Calculated properties

orthorhombic nickel monosilicide (NiSi) (Pnma, No. 62), randomly distributed substitutional Zr on Si sites, concentration 12% on the silicon sublattice, 6.2 per 100 sites overall | PBEsol (remark: many defects may have changed form on relaxing; a cell changed shape, which a film might not allow) | shortest Zr–Zr distance: 2.95 Å | smallest separation between any zirconium atom and its nearest silicon neighbour: 2.70 Å | smallest separation between any zirconium atom and its nearest nickel neighbour: 2.40 Å | shortest Si–Si distance: 2.44 Å | smallest separation between any silicon atom and its nearest nickel neighbour: 2.15 Å | shortest Ni–Ni distance: 2.34 Å